Computed values

Task: estimate the DD-r2SCAN result for the vacancy-oxygen pair (Vac_{Si}–O_{i}) in zincblende Si0.5Ge0.5 (chemically ordered alloy, total spin moment of 1 μ_B in the -1 charge state and 0 μ_B in the -2 charge state) (remark: the same atoms are lower as another defect; such values missed their lab check).
Answer: relaxation energy (charge -1, from the geometry of charge -2) 0.14 eV, Huang Rhys factor (charge -1, from the geometry of charge -2) 9.5, effective phonon energy (charge -1, along the -1/-2 configuration coordinate) 15 meV, relaxation energy (charge -2, from the geometry of charge -1) 0.14 eV, Huang Rhys factor (charge -2, from the geometry of charge -1) 9.5 and effective phonon energy (charge -2, along the -1/-2 configuration coordinate) 15 meV

Q: What does HSE06 give for the lithium-fluorine pair (Li_{Zn}–F_{i}) in monoclinic indium gallium zinc oxide (InGaZnO4) (#10) (ordered cation arrangement, net magnetization 1 μB (q = -1), 0 μB (q = -2)) (remark: the pair isn't bound at some charges; such values missed their lab check)?
A: The relaxation energy (charge -1, from the geometry of charge -2) is 1.06 eV, the Huang Rhys factor (charge -1, from the geometry of charge -2) is 36, the effective phonon energy (charge -1, along the -1/-2 configuration coordinate) is 24 meV, the relaxation energy (charge -2, from the geometry of charge -1) is 1.57 eV, the Huang Rhys factor (charge -2, from the geometry of charge -1) is 50 and the effective phonon energy (charge -2, along the -1/-2 configuration coordinate) is 28 meV.

Q: What does HISS give for interstitial C next to interstitial C in 4H-SiC (P63mc) (net spin 1 μB at charge +1 and 0 μB at charge 0) (remark: such values missed their lab check)?
A: The relaxation energy (charge +1, from the geometry of charge 0) is 0.52 eV, the Huang Rhys factor (charge +1, from the geometry of charge 0) is 6.3, the effective phonon energy (charge +1, along the +1/0 configuration coordinate) is 76 meV, the relaxation energy (charge 0, from the geometry of charge +1) is 0.59 eV, the Huang Rhys factor (charge 0, from the geometry of charge +1) is 6.6 and the effective phonon energy (charge 0, along the +1/0 configuration coordinate) is 85 meV.

Q: What does HISS give for a molybdenum-for-gallium substitution in beta-gallium sesquioxide (#12) (Ga site surrounded by 6 O atoms averaging 2.00 Å away, m_tot(q = +3) = 0 μB, m_tot(q = +2) = 1 μB, q = +3 not in its ground-state configuration) (remark: such values missed their lab check)?
A: The relaxation energy (charge +3, from the geometry of charge +2) is 1.19 eV, the Huang Rhys factor (charge +3, from the geometry of charge +2) is 32, the effective phonon energy (charge +3, along the +3/+2 configuration coordinate) is 32 meV, the relaxation energy (charge +2, from the geometry of charge +3) is 1.27 eV, the Huang Rhys factor (charge +2, from the geometry of charge +3) is 34 and the effective phonon energy (charge +2, along the +3/+2 configuration coordinate) is 32 meV.

Task: estimate the HSE06 result for silicon on the hafnium site in hafnon (hafnium(IV) silicate) (spin-polarized, total moment 2 μB at charge state +2 and 1 μB at charge state +1) (remark: the same atoms are lower as another defect; such values missed their lab check).
Answer: relaxation energy (charge +2, from the geometry of charge +1) 0.83 eV, Huang Rhys factor (charge +2, from the geometry of charge +1) 21, effective phonon energy (charge +2, along the +2/+1 configuration coordinate) 30 meV, relaxation energy (charge +1, from the geometry of charge +2) 1.11 eV, Huang Rhys factor (charge +1, from the geometry of charge +2) 26 and effective phonon energy (charge +1, along the +2/+1 configuration coordinate) 36 meV

Q: What does HISS give for a rhenium-for-indium substitution in bixbyite diindium trioxide (#206) (on In bonded to 6 O at 2.19 Å on average, magnetization 0 μB per cell at charge +4 and 1 μB per cell at charge +3) (remark: such values missed their lab check)?
A: The relaxation energy (charge +4, from the geometry of charge +3) is 0.89 eV, the Huang Rhys factor (charge +4, from the geometry of charge +3) is 19, the effective phonon energy (charge +4, along the +4/+3 configuration coordinate) is 42 meV, the relaxation energy (charge +3, from the geometry of charge +4) is 0.91 eV, the Huang Rhys factor (charge +3, from the geometry of charge +4) is 20 and the effective phonon energy (charge +3, along the +4/+3 configuration coordinate) is 41 meV.

Q: What does r²SCAN give for the aluminum-silicon pair (Al_{Si}–Si_{N}) in beta-trisilicon tetranitride (on N bonded to 3 Si at 1.74 Å on average, magnetization 1 μB per cell at charge -1 and 0 μB per cell at charge -2) (remark: one charge is never the lowest (negative U); the pair isn't bound at some charges; such values missed their lab check)?
A: The relaxation energy (charge -1, from the geometry of charge -2) is 0.98 eV, the Huang Rhys factor (charge -1, from the geometry of charge -2) is 24, the effective phonon energy (charge -1, along the -1/-2 configuration coordinate) is 35 meV, the relaxation energy (charge -2, from the geometry of charge -1) is 1.00 eV, the Huang Rhys factor (charge -2, from the geometry of charge -1) is 23 and the effective phonon energy (charge -2, along the -1/-2 configuration coordinate) is 37 meV.

Q: What does HISS give for a substitutional platinum dopant in diamond (carbon) (spin-polarized, total moment 1 μB at charge state +1 and 0 μB at charge state 0) (remark: the spin is unsure; such values missed their lab check)?
A: The relaxation energy (charge +1, from the geometry of charge 0) is 0.38 eV, the Huang Rhys factor (charge +1, from the geometry of charge 0) is 17, the effective phonon energy (charge +1, along the +1/0 configuration coordinate) is 23 meV, the relaxation energy (charge 0, from the geometry of charge +1) is 0.35 eV, the Huang Rhys factor (charge 0, from the geometry of charge +1) is 12 and the effective phonon energy (charge 0, along the +1/0 configuration coordinate) is 30 meV.

Q: What does HISS give for Ta on Zr's site in monoclinic ZrO2 (P21/c) (net spin 0 μB at charge +1 and 1 μB at charge 0) (remark: such values missed their lab check)?
A: The relaxation energy (charge +1, from the geometry of charge 0) is 0.95 eV, the Huang Rhys factor (charge +1, from the geometry of charge 0) is 14, the effective phonon energy (charge +1, along the +1/0 configuration coordinate) is 64 meV, the relaxation energy (charge 0, from the geometry of charge +1) is 0.91 eV, the Huang Rhys factor (charge 0, from the geometry of charge +1) is 14 and the effective phonon energy (charge 0, along the +1/0 configuration coordinate) is 61 meV.

Task: estimate the HSE06 result for an yttrium-for-germanium substitution in rutile germanium(IV) oxide (spin-polarized, total moment 2 μB at charge state +1 and 1 μB at charge state 0) (remark: from an extrapolated curve; such values missed their lab check).
Answer: relaxation energy (charge +1, from the geometry of charge 0) 1.04 eV and Huang Rhys factor (charge +1, from the geometry of charge 0) 25

Task: estimate the r²SCAN result for a cobalt-for-zinc substitution in zincblende zinc monosulfide (spin-polarized, total moment 3 μB at charge state 0 and 2 μB at charge state -1) (remark: such values missed their lab check).
Answer: relaxation energy (charge 0, from the geometry of charge -1) 0.27 eV, Huang Rhys factor (charge 0, from the geometry of charge -1) 12, effective phonon energy (charge 0, along the 0/-1 configuration coordinate) 19 meV, relaxation energy (charge -1, from the geometry of charge 0) 0.25 eV, Huang Rhys factor (charge -1, from the geometry of charge 0) 11 and effective phonon energy (charge -1, along the 0/-1 configuration coordinate) 18 meV

Task: estimate the HISS result for a cobalt-for-aluminum substitution in aluminium nitride (AlN) (spin-polarized, total moment 5 μB at charge state +1 and 4 μB at charge state 0) (remark: such values missed their lab check).
Answer: relaxation energy (charge +1, from the geometry of charge 0) 0.54 eV, Huang Rhys factor (charge +1, from the geometry of charge 0) 6.2, effective phonon energy (charge +1, along the +1/0 configuration coordinate) 77 meV, relaxation energy (charge 0, from the geometry of charge +1) 0.58 eV, Huang Rhys factor (charge 0, from the geometry of charge +1) 6.4 and effective phonon energy (charge 0, along the +1/0 configuration coordinate) 80 meV

Q: What does DD-r2SCAN give for the boron-vacancy pair (B_{Ga}–Vac_{As}) in gallium monoarsenide (GaAs) (spin-polarized, total moment 0 μB at charge state +3 and 1 μB at charge state +2) (remark: one charge is never the lowest (negative U); such values missed their lab check)?
A: The relaxation energy (charge +3, from the geometry of charge +2) is 0.45 eV, the Huang Rhys factor (charge +3, from the geometry of charge +2) is 36, the effective phonon energy (charge +3, along the +3/+2 configuration coordinate) is 12 meV, the relaxation energy (charge +2, from the geometry of charge +3) is 0.19 eV, the Huang Rhys factor (charge +2, from the geometry of charge +3) is 18 and the effective phonon energy (charge +2, along the +3/+2 configuration coordinate) is 10 meV.

Q: What does r2SCAN with HSE06 band edges give for a palladium-for-gallium substitution in luzonite-type Ga0.75Al0.25As (chemically ordered alloy) (remark: unreliable, as a larger cell changes the relaxation energy greatly)?
A: The relaxation energy (electron capture at charge 0) is 0.17 eV and the mean phonon energy (electron capture at charge 0) is 23 meV.

Q: What does HSE06 give for F on N's site next to Sc on Ga's site in wurtzite GaN (P63mc) (net spin 0 μB at charge +2 and 1 μB at charge +1) (remark: one charge is never the lowest (negative U); such values missed their lab check)?
A: The relaxation energy (charge +2, from the geometry of charge +1) is 1.49 eV.

Task: estimate the r²SCAN result for an indium-for-aluminum substitution in alpha-aluminum(III) oxide (spin-polarized, total moment 0 μB at charge state 0 and 1 μB at charge state -1) (remark: one charge is never the lowest (negative U); from an extrapolated curve; such values missed their lab check).
Answer: relaxation energy (charge -1, from the geometry of charge 0) 1.38 eV and Huang Rhys factor (charge -1, from the geometry of charge 0) 31

Task: estimate the r²SCAN result for an aluminum-for-yttrium substitution in cubic yttrium sesquioxide (on Y bonded to 6 O at 2.28 Å on average, magnetization 0 μB per cell at charge 0 and 1 μB per cell at charge -1) (remark: such values missed their lab check).
Answer: relaxation energy (charge 0, from the geometry of charge -1) 1.22 eV, Huang Rhys factor (charge 0, from the geometry of charge -1) 32, effective phonon energy (charge 0, along the 0/-1 configuration coordinate) 33 meV and effective phonon energy (charge -1, along the 0/-1 configuration coordinate) 32 meV

Task: estimate the r²SCAN result for interstitial hydrogen in 2H-tungsten(IV) sulfide (net spin moment: 0 μB for charge +1, 1 μB for charge 0, metastable defect configuration for charge +1) (remark: such values missed their lab check).
Answer: relaxation energy (charge +1, from the geometry of charge 0) 0.58 eV

Task: estimate the r²SCAN result for a technetium-for-zinc substitution in zinc monoxide (ZnO) (net spin moment: 3 μB for charge +2, 4 μB for charge +1, metastable defect configuration for charge +2) (remark: from an extrapolated curve; such values missed their lab check).
Answer: relaxation energy (charge +1, from the geometry of charge +2) 0.88 eV and Huang Rhys factor (charge +1, from the geometry of charge +2) 29

Task: estimate the HISS result for Au on Si's site next to interstitial vanadium (V, which isn't a vacancy) in diamond cubic Si (Fd-3m) (net spin 1 μB at charge +1 and 2 μB at charge 0) (remark: may be a broken-symmetry spin state; such values missed their lab check).
Answer: relaxation energy (charge +1, from the geometry of charge 0) 0.13 eV, Huang Rhys factor (charge +1, from the geometry of charge 0) 7.4, effective phonon energy (charge +1, along the +1/0 configuration coordinate) 18 meV, relaxation energy (charge 0, from the geometry of charge +1) 0.11 eV, Huang Rhys factor (charge 0, from the geometry of charge +1) 6.3 and effective phonon energy (charge 0, along the +1/0 configuration coordinate) 18 meV

Q: What does HSE06 give for Sc on Zn's site in ZnTe (F-43m) (net spin 0 μB at charge +1 and 1 μB at charge 0) (remark: such values missed their lab check)?
A: The relaxation energy (charge +1, from the geometry of charge 0) is 0.18 eV, the Huang Rhys factor (charge +1, from the geometry of charge 0) is 10, the effective phonon energy (charge +1, along the +1/0 configuration coordinate) is 16 meV, the relaxation energy (charge 0, from the geometry of charge +1) is 0.18 eV, the Huang Rhys factor (charge 0, from the geometry of charge +1) is 10 and the effective phonon energy (charge 0, along the +1/0 configuration coordinate) is 16 meV.

Q: What does DD-r2SCAN give for the strontium-vacancy pair (Sr_{Hf}–Vac_{O}) in monoclinic hafnium(IV) oxide (#14) (O site surrounded by 3 Hf atoms averaging 2.08 Å away, m_tot(q = +2) = 0 μB, m_tot(q = +1) = 1 μB, q = +1 not in its ground-state configuration) (remark: one charge is never the lowest (negative U); such values missed their lab check)?
A: The relaxation energy (charge +2, from the geometry of charge +1) is 1.34 eV, the Huang Rhys factor (charge +2, from the geometry of charge +1) is 44, the effective phonon energy (charge +2, along the +2/+1 configuration coordinate) is 26 meV, the relaxation energy (charge +1, from the geometry of charge +2) is 1.36 eV, the Huang Rhys factor (charge +1, from the geometry of charge +2) is 41 and the effective phonon energy (charge +1, along the +2/+1 configuration coordinate) is 28 meV.

Q: What does DD-r2SCAN give for C on O's site next to interstitial K in α-quartz SiO2 (P3221) (net spin 2 μB at charge +1 and 1 μB at charge 0, in a metastable form at charge 0) (remark: such values missed their lab check)?
A: The relaxation energy (charge +1, from the geometry of charge 0) is 1.30 eV, the Huang Rhys factor (charge +1, from the geometry of charge 0) is 37, the effective phonon energy (charge +1, along the +1/0 configuration coordinate) is 28 meV, the relaxation energy (charge 0, from the geometry of charge +1) is 1.24 eV, the Huang Rhys factor (charge 0, from the geometry of charge +1) is 33 and the effective phonon energy (charge 0, along the +1/0 configuration coordinate) is 30 meV.

Q: What does r²SCAN give for an aluminum vacancy defect in rhombohedral lanthanum aluminium oxide (#167) (spin-polarized, total moment 0 μB at charge state -1 and 1 μB at charge state -2) (remark: one charge is never the lowest (negative U); the spin is unsure; from an extrapolated curve; such values missed their lab check)?
A: The relaxation energy (charge -1, from the geometry of charge -2) is 0.68 eV and the relaxation energy (charge -2, from the geometry of charge -1) is 4.79 eV.

Q: What does DD-r2SCAN give for a bismuth-for-boron substitution in cubic boron monoarsenide (#216) (spin-polarized, total moment 0 μB at charge state +2 and 1 μB at charge state +1) (remark: such values missed their lab check)?
A: The relaxation energy (charge +2, from the geometry of charge +1) is 0.09 eV, the Huang Rhys factor (charge +2, from the geometry of charge +1) is 2.5, the effective phonon energy (charge +2, along the +2/+1 configuration coordinate) is 34 meV, the relaxation energy (charge +1, from the geometry of charge +2) is 0.09 eV, the Huang Rhys factor (charge +1, from the geometry of charge +2) is 2.6 and the effective phonon energy (charge +1, along the +2/+1 configuration coordinate) is 33 meV.

Task: estimate the DD-r2SCAN result for a platinum-for-magnesium substitution in magnesium monoxide (MgO) (spin-polarized, total moment 2 μB at charge state 0 and 1 μB at charge state -1) (remark: such values missed their lab check).
Answer: relaxation energy (charge 0, from the geometry of charge -1) 1.57 eV, Huang Rhys factor (charge 0, from the geometry of charge -1) 27, effective phonon energy (charge 0, along the 0/-1 configuration coordinate) 51 meV, relaxation energy (charge -1, from the geometry of charge 0) 1.59 eV, Huang Rhys factor (charge -1, from the geometry of charge 0) 28 and effective phonon energy (charge -1, along the 0/-1 configuration coordinate) 51 meV

Q: What does r²SCAN give for a cobalt-for-tin substitution in rutile tin(IV) oxide (#136) (net spin moment: 3 μB for charge 0, 4 μB for charge -1, metastable defect configuration for charge 0) (remark: a lower electronic state was found; such values missed their lab check)?
A: The relaxation energy (charge 0, from the geometry of charge -1) is 0.73 eV, the Huang Rhys factor (charge 0, from the geometry of charge -1) is 15, the effective phonon energy (charge 0, along the 0/-1 configuration coordinate) is 40 meV, the relaxation energy (charge -1, from the geometry of charge 0) is 0.89 eV, the Huang Rhys factor (charge -1, from the geometry of charge 0) is 18 and the effective phonon energy (charge -1, along the 0/-1 configuration coordinate) is 43 meV.

Q: What does r²SCAN give for a platinum-for-indium substitution in indium monophosphide (InP) (spin-polarized, total moment 2 μB at charge state +1 and 3 μB at charge state 0) (remark: the spin is unsure; such values missed their lab check)?
A: The relaxation energy (charge +1, from the geometry of charge 0) is 0.09 eV, the Huang Rhys factor (charge +1, from the geometry of charge 0) is 6.0, the effective phonon energy (charge +1, along the +1/0 configuration coordinate) is 12 meV, the relaxation energy (charge 0, from the geometry of charge +1) is 0.11 eV, the Huang Rhys factor (charge 0, from the geometry of charge +1) is 6.8 and the effective phonon energy (charge 0, along the +1/0 configuration coordinate) is 13 meV.

Task: estimate the DD-r2SCAN result for a vacancy of B in BN (F-43m) (net spin 2 μB at charge -1 and 1 μB at charge -2) (remark: such values missed their lab check).
Answer: relaxation energy (charge -1, from the geometry of charge -2) 0.53 eV, Huang Rhys factor (charge -1, from the geometry of charge -2) 5.0, effective phonon energy (charge -1, along the -1/-2 configuration coordinate) 94 meV, relaxation energy (charge -2, from the geometry of charge -1) 0.56 eV, Huang Rhys factor (charge -2, from the geometry of charge -1) 4.7 and effective phonon energy (charge -2, along the -1/-2 configuration coordinate) 109 meV

Task: estimate the HSE06 result for a lanthanum-for-hafnium substitution in ordered Hf0.5Zr0.5O2 (#7) (spin-polarized, total moment 2 μB at charge state +1 and 1 μB at charge state 0) (remark: the same atoms are lower as another defect; from an extrapolated curve; such values missed their lab check).
Answer: relaxation energy (charge +1, from the geometry of charge 0) 1.07 eV and Huang Rhys factor (charge +1, from the geometry of charge 0) 32

Q: What does HISS give for selenium on the zinc site in zinc monoselenide (ZnSe) (spin-polarized, total moment 1 μB at charge state +1 and 0 μB at charge state 0) (remark: such values missed their lab check)?
A: The relaxation energy (charge +1, from the geometry of charge 0) is 0.42 eV, the Huang Rhys factor (charge +1, from the geometry of charge 0) is 26, the effective phonon energy (charge +1, along the +1/0 configuration coordinate) is 15 meV, the relaxation energy (charge 0, from the geometry of charge +1) is 0.59 eV, the Huang Rhys factor (charge 0, from the geometry of charge +1) is 35 and the effective phonon energy (charge 0, along the +1/0 configuration coordinate) is 16 meV.

Q: What does HISS give for a copper-for-titanium substitution in tetragonal strontium titanium trioxide (spin-polarized, total moment 1 μB at charge state +2 and 0 μB at charge state +1) (remark: a lower electronic state was found; depends on the cell's size; may include a distortion of the host itself; such values missed their lab check)?
A: The relaxation energy (charge +2, from the geometry of charge +1) is 1.07 eV, the Huang Rhys factor (charge +2, from the geometry of charge +1) is 32, the effective phonon energy (charge +2, along the +2/+1 configuration coordinate) is 27 meV, the relaxation energy (charge +1, from the geometry of charge +2) is 1.69 eV, the Huang Rhys factor (charge +1, from the geometry of charge +2) is 53 and the effective phonon energy (charge +1, along the +2/+1 configuration coordinate) is 28 meV.